Calculated properties

Within DFT (PBEsol), InGaBP₃ in P3m1, No. 156 is found to have a bulk modulus of 88 GPa.

KNaSn₂Cl₆ in R3, No. 146 was studied in DFT (PBEsol), where its bulk modulus equals 13 GPa.

CaRu₂O₆ in P-31m, No. 162 was studied in MACE-MPA-0 (machine-learned potential), where its bulk modulus equals 68 GPa.

Within DFT-LDA, Ti6AlGaC2 in Fm-3m is found to have a bulk modulus of 175 GPa.

scandium orthoaluminate in R3c, No. 161 was studied in DFT (PBEsol), where its bulk modulus equals 190 GPa. Experimentally, ScAlO3 (orthorhombic perovskite, Pnma) has a bulk modulus of 218 GPa (298 K).

Within DFT (PBEsol), GaB₃PAs₃ in Cm, No. 8 is found to have a bulk modulus of 121 GPa.

In2GaBi3 in Cm was studied in PET-OMAD-S (machine-learned potential), where its bulk modulus equals 48 GPa.

sodium lanthanum titanate in R3, No. 146 was studied in DFT (PBEsol), where its bulk modulus equals 154 GPa.

Within rev-vdW-DF2, Sr2Pd in Fm-3m is found to have a bulk modulus of 30 GPa.

Within HSE06 hybrid DFT, NbNiPt in C2/c, No. 15 is found to have a bulk modulus of 240 GPa.

Within MACE-MPA-0 (machine-learned potential), Ag₂HgCl₂Br₂ in C2, No. 5 is found to have a bulk modulus of 8 GPa.

Within PET-MAD-S 1.6 (machine-learned potential), Sn₂Ge₂Te₃Se₅ in P1, No. 1 is found to have a bulk modulus of 22 GPa.

BiSbTe2Br2 in Pm was studied in rVV10, where its bulk modulus equals 26 GPa.

Within PET-MAD-S 1.6 (machine-learned potential), RbMgSb in P4/nmm, No. 129 is found to have a bulk modulus of 22 GPa.

Cd₂GeSiP₄ in I-4, No. 82 was studied in DFT (PBEsol), where its bulk modulus equals 78 GPa.

zinc(II) oxide in F-43m, No. 216 was studied in DFT (PBEsol), where its bulk modulus equals 147 GPa. In experiments on ZnO (P63mc), the bulk modulus is 144.7 GPa (optical interferometry).

CdPb5Se6 in C2/m was studied in r2SCAN meta-GGA, where its bulk modulus equals 51 GPa.

Sc8CoIr in P-1 was studied in DFT (PBEsol), where its bulk modulus equals 68 GPa.

TiHf₃SSe₇ in P3m1, No. 156 was studied in rVV10, where its bulk modulus equals 36 GPa.

Within DFT (PBEsol), Hf₃SiO₈ in P-43m, No. 215 is found to have a bulk modulus of 254 GPa.

Within MACE-MPA-0 (machine-learned potential), SrEuIr₄Ge₄ in Cmmm, No. 65 is found to have a bulk modulus of 92 GPa.

MgZnCdSSe₂ in Cc, No. 9 was studied in DFT (PBEsol), where its bulk modulus equals 57 GPa.

Within MACE-MPA-0 (machine-learned potential), InGaY4Sb6 in Cm is found to have a bulk modulus of 40 GPa.

La₂Fe₃MoC₄ in C222, No. 21 was studied in DFT (PBEsol), where its bulk modulus equals 132 GPa.